TiNb2Pt [Ama2]
functional: GGA-PBEsol
elastic Debye temperature: 397.0 K

TaNbMoNi [F-43m]
functional: GGA-PBEsol
elastic Debye temperature: 324.5 K